At the rev-vdW-DF2 level, the reaction acac* + H2O* → Hacac* + OH* on Ru(0001) (Hacac: acetylacetone (enol), acac: acetylacetonate) (remark: not checked against measurements) shows a reaction energy with each species adsorbed separately of 0.06 eV.

According to optB88-vdW//rev-vdW-DF2, the reaction MoHCp(CO)* → MoCp(CO)* + H* on Mo(110) (remark: this method puts whole depositions too far uphill; close to its periodic image, so may depend on the cell's size) has a reaction energy with each species adsorbed separately of 0.27 eV.

According to r2SCAN+rVV10, the reaction O-H* + SiH3Cl → O-SiH3* + HCl on OH-terminated amorphous SiO₂ (4.1 OH nm⁻²) (simulation cell cross-section 1.45 nm²) (remark: not checked against measurements; one patch of a glass that a learned potential made; the reference surface relaxed to a lower form; the slab has a lower form) has an E(adsorbed products) − E(separated reactants) of -0.53 eV, an E(separated products) − E(separated reactants) of -0.09 eV and an energy of desorption of the volatile product of 0.43 eV.